DFT results

an extra Mg atom in amorphous Ru37Ta37N26, relaxed from the largest voids, mean over sites by r2SCAN (remark: this method missed its lab check; a learned potential made the glass; single hops understate the barrier to diffusion) => smallest single-jump activation barrier 1.77 eV, solution energy at the saddle point of the lowest-barrier hop, relative to bulk Mg 2.23 eV
bare Ru(0001) surface, reaction Ru(EtCp)(dmpd) → C14H19Ru* + H* (by C-H scission; Ru(EtCp)(dmpd) = (2,4-dimethylpentadienyl)(ethylcyclopentadienyl)ruthenium) at a full inhibitor layer of trimethoxy(propyl)silane (bound by Si(nPr)(OMe)3 → SiC6H15O3* + ½ H2; 1.9 per nm²), less one molecule per cell,, surface cell area 1.57 nm², p = 10 Pa by transition-state theory on optB88-vdW//r2SCAN+rVV10 (remark: not checked against measurements; assumes that the H is carried off; with estimated vibrations) => log10 of the site-normalized net reaction rate in s⁻¹ at 150 °C, with competing channels neglected 4.2, log10 of the site-normalized net reaction rate in s⁻¹ at 250 °C, with competing channels neglected 4.1, log10 of the site-normalized net reaction rate in s⁻¹ at 350 °C, with competing channels neglected 4.1
elementary step CH3CCC(CH3)O* → CH3CCCCH3* + O* at the Al/Rh-terminated (110) surface of RhAl by optB88-vdW//rev-vdW-DF2 (remark: the same calculation in rev-vdW-DF2 missed its lab check) => intrinsic activation energy of the surface step, from the adsorbed reactant 0.99 eV, transition-state energy referenced to the vapour-phase reactant -1.77 eV
freestanding ZrO2 membrane with (100) faces and 6 cation layers, derived from the centrosymmetric Pbcn polymorph, indices in the a, b, c = 5.0, 5.6, 5.2 Å setting, adsorbate-free by HSE06 on r2SCAN+rVV10 geometries (remark: not checked against measurements; the Pbcn crystal isn't quite a minimum; it may have no barrier to the lower form; only metastable; the k-mesh can miss a band edge) => surface ionization potential on the side where the vacuum level lies higher 7.76 eV, ionisation potential referenced to the lower of the two faces' vacuum levels 7.75 eV, higher-vacuum-level-side electron affinity 3.10 eV, electron affinity (E_vac − E_C), lower-E_vac surface 3.09 eV, theoretical bandgap (counting any surface states) 4.66 eV
the aqueous equilibrium [In(H2O)6]³⁺ + NH2OH ⇌ [In(NH2OH)(H2O)5]³⁺ + H2O, ligand, in any protonation state: hydroxylamine by r2SCAN-D4/SMD//B3LYP-D4 with 12 explicit outer waters (remark: the same calculation in ωB97M-V/SMD missed its lab check; the method's mean absolute error on like measurements is 1.9 log units) => log₁₀ K_bind (25 °C) 3.9
La interstitial in a-Al2SiO5, net charge +3, Fermi energy at midgap, cell average over ground-state sites by r2SCAN (remark: not checked against measurements; a learned potential made the glass) => E_sol (ref. bulk La) -3.85 eV, incorporation energy relative to an isolated La atom -7.78 eV
hydrogen-passivated silicon (111) surface outside the reaction site, reaction Cl* + H* → HCl(g) (recombinative desorption) at two neighbouring top atoms (Ge-Cl and Ge-H), 1.15 nm² surface cell by HSE06-D3(BJ)//r2SCAN+rVV10 (remark: r2SCAN+rVV10 missed its lab check on barriers; a state with two lone dangling bonds may have a lower, spin-polarized form; the saddle may be that of another motion) => activation energy E_a 2.20 eV, E_a,rev (from adsorbed products) 0.03 eV, overall energy barrier including desorption (largest rise from any state to a later one) 2.50 eV
H-covered GaN(0001)-2×2 with N adatoms, neutral Be atom on Ga's site, 1.05 nm² cell by RPBE//r2SCAN+rVV10 (remark: r2SCAN+rVV10 missed its lab check; includes a rearrangement of the surface; may include the trapping of the dopant's carrier; the polar slab has an unscreened field) => segregation energy from the fifth atomic layer to the top atomic layer (a site that bears an adatom) (negative if favourable) -0.41 eV, E_seg (atomic layer 5 → 3, negative if favorable) -0.69 eV
SF6/hydroxylated m-HfO2(-111), OH density 2.3 nm⁻² terminal and 2.3 nm⁻² bridging, non-dissociative adsorption, θ = 0.76 nm⁻² by r2SCAN+rVV10 (remark: not checked against measurements) => E_slab+ads − E_slab − E_ads,free -0.45 eV
wurtzite AlN in P63mc, Ru on Al's site, net spin 1 μB at charge +2 and 0 μB at charge +1 by DD-r2SCAN (remark: such values missed their lab check) => Franck–Condon shift d_FC in charge state +2, from the geometry of charge state +1 0.62 eV, S_HR in charge state +2, from the geometry of charge state +1 8.2, effective vibrational quantum ħΩ at charge +2 along the generalized coordinate Q between charge states +2 and +1 66 meV, Franck–Condon shift d_FC in charge state +1, from the geometry of charge state +2 0.65 eV, S_HR in charge state +1, from the geometry of charge state +2 8.5, effective vibrational quantum ħΩ at charge +1 along the generalized coordinate Q between charge states +2 and +1 67 meV
bare Cu(111) surface, reaction RuCpEt(CO)2 → C9H9O2Ru* + H* (by C-H scission; RuCpEt(CO)2 = dicarbonyl(cyclopentadienyl)(ethyl)ruthenium), surface cell area 0.88 nm², p = 10 Pa by transition-state theory on optB88-vdW//r2SCAN+rVV10 (remark: r2SCAN+rVV10 missed its lab check on sticking probabilities; a lower path may exist; with estimated vibrations) => common logarithm of the forward reaction rate coefficient (per second, from the adsorbed state) at 250 °C -3.7
hydrogenated amorphous silicon carbide (SiC:H) with 42% H (modelled as Si40C44H60), reaction Si-Si + H2O → Si-OH + H-Si of one molecule with one Si-Si bond, at one 2.31 Å bond picked as typical, with the attacked Si bonded to 1 H, 2 C and 1 Si, and the leaving Si to 2 C and 2 Si at angles of 103°, 113° and 114° to the bond by PBE0-D3(BJ) on r2SCAN+rVV10 geometries (remark: barely checked against measurements; the glass is a bond-switching model; other bonds change too; probably about 0.2 eV too low, to judge by coupled cluster on molecules) => TS energy (relative to the isolated molecule and bare glass) 2.45 eV, transition-state energy above the molecule's lowest state beside the bond 2.68 eV
unsupported 6-cation-layer (100) slab cleaved from ferroelectric o-Hf0.5Zr0.5O2 (Pca21), polar axis c, Hf and Zr in alternate planes, 1×2 cell, bare, doped with 1 Ti for Hf per 51 Å² cell, dopants in the middle layers by r2SCAN+rVV10 (remark: not checked against measurements; the doped film is only metastable) => dopant solution energy (rutile TiO2 consumed, monoclinic HfO2 formed) 0.021 eV per Ti
the reactant complex of the gas-phase abstraction Ru(dmbd)(CO)3 + H → Ru(CH3C(CH2)C(CH2)CH2)(CO)3 + H2, doublet; dmbd: 2,3-dimethylbutadiene by ωB97M-V//ωB97X-D3(BJ) (remark: not checked against measurements) => ΔH(298 K) relative to separated reactants -77.6 kJ/mol
a-InGaZnO4 (cooling rate 3 K/ps), O atom (bonded to 2 In, 1 Ga and 1 Zn; 3.24 Å from the defect) at interstitial H (charge -1; as H on metal; nearest metals Zn at 1.5 Å, Ga at 2.5 Å, Ga at 2.7 Å, In at 2.9 Å and Ga at 3.0 Å) by r2SCAN (remark: such values missed their lab check; a learned potential made the glass; usually not the lowest form at this charge; includes a lasting rearrangement of the glass) => oxygen-17 quadrupolar coupling C_Q 2.16 MHz, quadrupolar asymmetry parameter η_Q 0.38
interstitial oxygen in amorphous indium gallium oxide (In:Ga = 2:1), site with a peroxide configuration at q = 0, O–Ga = 1.86 Å and O–In = 2.17 Å on one O, O–In = 2.22 and 2.52 Å on the other by HISS (remark: a learned potential made the glass; not checked against measurements, and a related check on crystals missed; one site in one model; includes a lasting rearrangement of the glass) => E_CBM - E(2−/0) 1.51 eV, E(2−/0) - E_VBM 1.79 eV
HfZrO4 (hafnium zirconate) in No. 7, silicon-for-hafnium substitution, polar orthorhombic phase, Hf and Zr in alternate (001) planes, charge -1, spin 1/2, about C1 symmetry, nucleus: Zr with 7 O at 2.09 to 2.29 Å, 3.34 Å from the atom with the most spin by r2SCAN on HSE06 geometries (remark: the isotropic part is numerically unsure by about 3 MHz; the isotropic part lacks core polarization; in a test radical the isotropic part was over 25% off the all-electron value) => ⁹¹Zr isotropic hyperfine coupling constant -5.93 MHz
gas-phase reaction Al(EtCp)(CH3)2 → AlH(CH3)2 + cyclo[C(CHCH3)CHCHCHCH] by CCSD(T)//PBE0-D3(BJ) (remark: the same calculation in ωB97M-V missed its lab check) => reaction enthalpy Δ_rH at T = 298 K 169.0 kJ/mol
cluster of 2 Cu atoms on Mo(110) precovered with 0.5 ML of O at threefold sites in a (2×1) pattern, most stable isomer lying flat on the surface by r2SCAN+rVV10 => shortest Cu-Cu distance in the cluster 2.46 Å, d_min to surface Mo 2.49 Å, Q_Bader of the cluster -0.06 e, net spin magnetisation of the cluster by Hirshfeld partitioning 0.0 μ_B, adhesion energy relative to the free cluster frozen in its supported geometry (positive = bound) 4.41 eV
the reaction HMe-amd* → Me-amd* + H* on Ru/Si-terminated CsCl-type RuSi(110), HMe-amd: N,N'-dimethylacetamidine, Me-amd: N,N'-dimethylacetamidinate by rev-vdW-DF2 (remark: this method missed its lab check) => intrinsic activation energy of the surface step, from the adsorbed reactant 0.61 eV, transition-state energy referenced to the vapour-phase reactant -0.72 eV
AlB2-type MgB2 in P6/mmm by RPBE => unit-cell edge length a 3.0954 Å, cell length c 3.5601 Å [experiment: a = 3.086, c = 3.524 Å (hexagonal)]
Au in Fm-3m, free-standing 0.62 nm thick (100) film, 3 atomic layers, 300 K, current along [011] by RPBE on rescaled r2SCAN geometries (remark: not checked against measurements) => ballistic conductance per unit width at E − E_F = -0.2 eV 7.15 G₀/nm, ballistic conductance per unit width at E − E_F = -0.1 eV 7.35 G₀/nm, ballistic conductance per unit width at E − E_F = +0.1 eV 7.58 G₀/nm, ballistic conductance per unit width at E − E_F = +0.2 eV 7.82 G₀/nm
Ruddlesden-Popper Ca2TiO4, (001) film at -2% biaxial strain, space group Pbca, the ideal Ruddlesden-Popper cell's axes a ≤ b, single domain at 0 K and fixed strain by r2SCAN+rVV10 with PBEsol's Born charges and ε∞ (remark: this method missed its lab check) => mean static dielectric constant ε_0 51.7, static dielectric constant perpendicular to the film 19.2, static dielectric constant ε_0 in the a direction 68.0, ε_b(0) 68.0, static dielectric constant along c 19.2
electron-impact ion-pair formation of Cu⁺ and I⁻ from gas-phase CuI by ωB97M-V//ωB97X-D3(BJ) (remark: not checked against measurements) => thermodynamic threshold (T = 0 K) 7.56 eV